Simulation summary

1. ReTaZnON₃ (space group No. 115), (110) surface plane: r²SCAN (remark: may be polar) surface energy 1.61 J/m²
2. Al₂Ga₄Cu₆Hf (space group No. 71), (010) surface plane: r²SCAN (remark: on the HfGa4 side of (010), nearest to Ga and Hf) r2SCAN E_act for NH₃_ads dissociation 1.17 eV, NH₃ dissociation TS energy (r2SCAN) -0.17 eV, r2SCAN dissociative adsorption energy of NH₃ (adjacent fragments) -0.85 eV